First-principles data

compound  symmetry  functional  ΔE_coh (AFQMC − DFT) [eV per atom]
orthorhombic AlSbO4 (aluminium antimonate)  Cmmm, no. 65  AFQMC on cohesion (against r2SCAN)  0.01